Simulation summary

Compound & Symmetry & Functional & Formation energy [eV per atom] \\
\hline
Li$_{3}$CeSc$_{2}$Te$_{6}$ & C2/m & r²SCAN+rVV10 & -1.41 \\
K$_{2}$Hg$_{2}$CdSe$_{4}$ & C2/m & r²SCAN+rVV10 & -0.76 \\
SrPt$_{2}$Al$_{2}$ & I4/mmm & DFT-r2SCAN & -1.07 \\
CeAc$_{2}$CuS$_{5}$ & Cmc2$_{1}$ & DFT-r2SCAN & -2.13 \\
CsK2CuO2 & Pnnm & DFT-r2SCAN & -1.17 \\
Zr2AuGe2 & P4/mbm & DFT-r2SCAN & -0.66 \\
Ca$_{3}$Pd$_{3}$Ga$_{8}$ & C2/m & DFT-r2SCAN & -0.63 \\
Dy$_{2}$FeGa$_{8}$ & P4/mmm & DFT-r2SCAN & -0.45 \\